compound, symmetry, theory, calculated smallest direct gap [eV]
Al3 B2 In1 N6, "P3m1, No. 156", HSE06, 2.151